Computed values

An O atom (bonded to 2 In, 1 Ga and 1 Zn; 3.53 Å from the defect) at interstitial H (charge +1; as a hydroxyl; nearest metals Zn at 2.3 Å, Ga at 2.4 Å, Zn at 2.7 Å, In at 2.8 Å and Ga at 2.9 Å) in amorphous In-Ga-Zn oxide (In:Ga:Zn = 3:1:2) was studied in DFT-r2SCAN (remark: not checked against measurements; a learned potential made the glass; without the cell's charged background, about 0.2 eV higher per unit of positive charge; with the core hole its sign may differ), where its initial-state O 1s core-level binding energy shift relative to the O average in the defect-free film equals 0.08 eV and its ΔEB(O 1s, initial state) with respect to the same site in the defect-free cell equals 0.10 eV.

Within DFT-r2SCAN, an O atom (bonded to 1 In, 1 Ga and 1 Zn; 3.82 Å from the defect) at interstitial H (charge -1; as H on metal; nearest metals Ga at 1.6 Å, Zn at 1.8 Å, Zn at 2.9 Å, Ga at 3.1 Å and Zn at 3.5 Å) in InGaZnO4 in the amorphous state (remark: not checked against measurements; a learned potential made the glass; usually not the lowest form at this charge; includes a lasting rearrangement of the glass; without the cell's charged background, about 0.2 eV higher per unit of positive charge; with the core hole its sign may differ) is found to have an initial-state O 1s core-level binding energy shift relative to the O average in the defect-free film of -0.54 eV and a ΔEB(O 1s, initial state) with respect to the same site in the defect-free cell of -0.10 eV.